DFT results

Q: What does MACE-MPA-0 (machine-learned potential) give for AlPt2Co3 (#123)?
A: The lowest optical phonon at the zone centre (negative if imaginary) is 70.53 cm⁻¹.

Q: What does DFT (r2SCAN) give for Au substituting for Cu (site 2 of 3) in AgCu7 (Fmmm) (1 in 28)?
A: The substitution energy is -0.16 eV.